* Nb5W (P4/mmm): GGA-PBEsol near-Fermi-level density of states (DOS, window half-width ≈ 0.2 eV) 1.175 states/eV per atom
* CoNiAl2 (Fm-3m), on the lattice of NiAgAl2: SCAN near-Fermi-level density of states (DOS, window half-width ≈ 0.2 eV) 0.256 states/eV per atom, mean Fermi velocity ⟨v_F⟩ 8.016 10⁵ m/s, spin polarization near E_F 19.33 %, highest spin moment of any atom 1.417 Bohr magnetons
* FePt4Ni2Pd (Pm): AM05 near-Fermi-level density of states (DOS, window half-width ≈ 0.2 eV) 1.217 states/eV per atom, spin polarization near E_F -49.41 %, highest spin moment of any atom 3.033 Bohr magnetons
* NaFe2Sb2 (I4/mmm), +1.6% uniaxial strain along [100]: GGA-PBEsol near-Fermi-level density of states (DOS, window half-width ≈ 0.2 eV) 0.495 states/eV per atom, spin polarization near E_F 3.76 %, highest spin moment of any atom 2.056 Bohr magnetons, elastic strain energy 0.170 meV atom⁻¹, σ_uniaxial (tensile > 0) 0.180 GPa
* TaMo8 (I4/mmm), at 1.5 GPa: r²SCAN (remark: doubtful: the k-mesh, or the interpolation on it, may be too coarse) near-Fermi-level density of states (DOS, window half-width ≈ 0.2 eV) 0.518 states/eV per atom
* BaIrO2 (Cmcm), -1% biaxial strain in the (010) plane: r²SCAN near-Fermi-level density of states (DOS, window half-width ≈ 0.2 eV) 0.396 states/eV per atom, elastic strain energy 1.995 meV atom⁻¹, average in-plane stress (tensile positive) -1.915 GPa
* TiNbV2N4 (P4/mmm), +2% biaxial strain in the (110) plane, other dimensions held: r²SCAN near-Fermi-level density of states (DOS, window half-width ≈ 0.2 eV) 0.737 states/eV per atom, elastic strain energy 16.53 meV atom⁻¹, average in-plane stress (tensile positive) 13.70 GPa
* Ag2CuSbTe4 (I-4): optB86b-vdW near-Fermi-level density of states (DOS, window half-width ≈ 0.2 eV) 0.236 states/eV per atom
* Sc2CoAl4Ge2 (I4/mmm): GGA-PBEsol near-Fermi-level density of states (DOS, window half-width ≈ 0.2 eV) 0.269 states/eV per atom
* YIr2Si2 (P4/nmm), +2.4% uniaxial strain along [001]: vdW-DF-C09 near-Fermi-level density of states (DOS, window half-width ≈ 0.2 eV) 0.541 states/eV per atom
* BaMn2Al2 (I4/mmm), on the lattice of BaMn2Sn2: r2SCAN-L near-Fermi-level density of states (DOS, window half-width ≈ 0.2 eV) 1.265 states/eV per atom, highest spin moment of any atom 3.830 Bohr magnetons
* Sr3C (Cmme): HSE06 near-Fermi-level density of states (DOS, window half-width ≈ 0.2 eV) 0.722 states/eV per atom
* Sc3PbO (Pm-3m): LDA near-Fermi-level density of states (DOS, window half-width ≈ 0.2 eV) 0.959 states/eV per atom
* Ti2NbCu6 (P6/mmm), at 4.5 GPa: SCAN+rVV10 near-Fermi-level density of states (DOS, window half-width ≈ 0.2 eV) 0.456 states/eV per atom
* Ba2PdLi3Ga4 (P-4m2): r2SCAN+SOC near-Fermi-level density of states (DOS, window half-width ≈ 0.2 eV) 0.585 states/eV per atom
* SrCoMgGa2 (P4/mmm): GGA-PBEsol near-Fermi-level density of states (DOS, window half-width ≈ 0.2 eV) 0.745 states/eV per atom
* Ge3S4Te2 (P3m1), +1% biaxial strain in the (0001) plane, other dimensions held: HSE06+D3(BJ) near-Fermi-level density of states (DOS, window half-width ≈ 0.2 eV) 0.394 states/eV per atom
* TaTi2Se4Te2 (P3m1), -1% biaxial strain in the (0001) plane: rev-vdW-DF2 (remark: doubtful: the average over energy may be far from the value at the Fermi level itself, and can even change the other way) near-Fermi-level density of states (DOS, window half-width ≈ 0.2 eV) 0.835 states/eV per atom
* Mn2CuCoSe4 (P-42m): LDA+SOC (remark: doubtful) near-Fermi-level density of states (DOS, window half-width ≈ 0.2 eV) 0.853 states/eV per atom, highest spin moment of any atom 3.316 Bohr magnetons, maximum on-site orbital magnetic moment (absolute value) 0.119 Bohr magnetons
* Ti5Ta (P-62m), -1.2% uniaxial strain along [0001]: PBEsol+SOC near-Fermi-level density of states (DOS, window half-width ≈ 0.2 eV) 1.481 states/eV per atom, elastic strain energy 1.202 meV atom⁻¹, σ_uniaxial (tensile > 0) -1.840 GPa
* Nb4Ru5Ag (C2/m): GGA-PBEsol near-Fermi-level density of states (DOS, window half-width ≈ 0.2 eV) 0.628 states/eV per atom, VRH shear modulus G 81.84 GPa, aggregate Young's modulus Y (VRH) 220.2 GPa, Poisson's ratio (Voigt–Reuss–Hill average) 0.345, longitudinal acoustic velocity (polycrystalline average) 5.716 km s⁻¹, polycrystalline transverse sound velocity 2.779 km s⁻¹
* CdSr2RhO5 (Immm): GGA-PBEsol near-Fermi-level density of states (DOS, window half-width ≈ 0.2 eV) 0.318 states/eV per atom
* CaLaSeS (P4mm): HSE06 near-Fermi-level density of states (DOS, window half-width ≈ 0.2 eV) 0.264 states/eV per atom
* Co4PdPt (Cm): GGA-PBEsol near-Fermi-level density of states (DOS, window half-width ≈ 0.2 eV) 1.004 states/eV per atom, spin polarization near E_F -70.31 %, highest spin moment of any atom 1.841 Bohr magnetons
* Cu3Ti-type Cu3Sn: LDA near-Fermi-level density of states (DOS, window half-width ≈ 0.2 eV) 0.264 states/eV per atom
* WNi7 (P-6m2): SOGGA11 near-Fermi-level density of states (DOS, window half-width ≈ 0.2 eV) 1.248 states/eV per atom
* B2Sc3N4P (I-4m2), on the lattice of B2Al3N4P: GGA-PBEsol near-Fermi-level density of states (DOS, window half-width ≈ 0.2 eV) 0.053 states/eV per atom
* η-AuSn4 (Ccce), +3.6% uniaxial strain along [100]: MS-B86bl near-Fermi-level density of states (DOS, window half-width ≈ 0.2 eV) 0.470 states/eV per atom
* CoW3 (Fm-3m): AM05 near-Fermi-level density of states (DOS, window half-width ≈ 0.2 eV) 1.118 states/eV per atom, mean Fermi velocity ⟨v_F⟩ 2.533 10⁵ m/s, spin polarization near E_F -12.19 %, highest spin moment of any atom 1.174 Bohr magnetons
* NbS2 (P-6m2), at 3 GPa: GFN1-xTB (tight binding) (remark: doubtful: it relaxed to a cell whose proportions differ from the given one's by over 8%) near-Fermi-level density of states (DOS, window half-width ≈ 0.2 eV) 0.900 states/eV per atom, mean Fermi velocity ⟨v_F⟩ 2.280 10⁵ m/s
* Ti7Bi (I4/mmm), -3% biaxial strain in the (110) plane: r²SCAN near-Fermi-level density of states (DOS, window half-width ≈ 0.2 eV) 1.193 states/eV per atom, elastic strain energy 28.70 meV atom⁻¹, average in-plane stress (tensile positive) -8.121 GPa
* Ge2CdBi2 (I4/mmm), on the lattice of Sn2CdBi2: r²SCAN near-Fermi-level density of states (DOS, window half-width ≈ 0.2 eV) 0.539 states/eV per atom